Computed values

uncovered (111) face of rhodium, surface Rh atom (bonded to 9 Rh, and to Cl of the adsorbate; 0.1 Å above the adsorbate-free surface's top heavy atom; one of 5 alike) beside reacted BCl3 (split into BCl2 (on Rh) and Cl (on Rh)), coverage 1.01 per nm² by RPBE ΔSCF on r²SCAN+rVV10 geometries (remark: its lab check passed, but had no case like this; other products may be lower) → E$_{B}$(Rh 3d5/2) (E$_{F}$ = 0, calibrated to one experimental line) 306.87 eV, Rh 3d5/2 CLS relative to the substrate component -0.35 eV